diamond cubic Si (Fd-3m), Zn on Si's site next to interstitial Ni, charge -1, spin 1/2, about Cs symmetry, nucleus: Si with 4 Si at 2.36 Å, 5.88 Å from the atom with the most spin, mean of 2 alike; DFT-HSE06 (remark: the isotropic part lacks core polarization); ²⁹Si a_iso -17.1 MHz; b(²⁹Si) (A∥ = a + 2b) -2.14 MHz
4H-SiC, carbon-on-silicon antisite complexed with a titanium substitutional on silicon, 4H polytype, charge -1, spin 1/2, on the quasi-cubic site of Si and the quasi-cubic site of Si, about C1 symmetry, nucleus: Si with 4 C at 1.84 to 1.90 Å, 3.17 Å from the atom with the most spin; PBEsol on HSE06 geometries (remark: the isotropic part lacks core polarization); ²⁹Si a_iso -25.4 MHz; b(²⁹Si) (A∥ = a + 2b) -1.08 MHz